YMg2Pt (Cmcm) / a learned potential, on slabs that it relaxed and DFT didn't / area-weighted surface energy of the Wulff shape (MLIP-relaxed slabs, no DFT relaxation) 1.20 J m-2 / area fraction of the dominant facet family in the Wulff shape (MLIP-relaxed slabs, no DFT relaxation) 20 % / Wulff shape flatness (MLIP-relaxed slabs, no DFT relaxation) 1.015 / Wulff shape elongation (MLIP-relaxed slabs, no DFT relaxation) 1.07 / Wulff particle sphericity Ψ (surface slabs relaxed by a machine-learning force field, not DFT) 0.96
Sn6SiO8 (P6_3mc) / hybrid DFT (HSE06) / calculated E_g (direct) 2.54 eV / calculated E_gap with SO coupling 2.52 eV